| crystal | system | method | remark | isotropic hyperfine parameter a(⁶⁹Ga) [MHz] | Ga-69 dipolar hyperfine constant A$_{dip}$ (A∥ = A$_{iso}$ + 2A_dip) [MHz] |
|---|---|---|---|---|---|
| gallium mononitride (GaN) | Ga-site Al adjacent to Ga-site Mn, charge 0, spin 2, about Cs symmetry, nucleus: Ga with 4 N at 1.94 to 1.97 Å, 3.15 Å from the atom with the most spin, mean of 2 alike | r2SCAN on HSE06 geometries | the isotropic part lacks core polarization; in a test radical the isotropic part was over 25% off the all-electron value | 13.9 | 0.73 |
| beta-gallia | O-site C adjacent to a Li interstitial defect, charge 0, spin 1/2, on the O site with 4 Ga at a mean 2.01 Å, about C1 symmetry, nucleus: Ga with 3 O at 1.82 to 1.94 Å, 1 C at 1.92 Å and 1 Li at 2.33 Å, 1.92 Å from the atom with the most spin | DD-PBE0 on HSE06 geometries | this charge is never the stable one; the isotropic part lacks core polarization | -141 | 4.22 |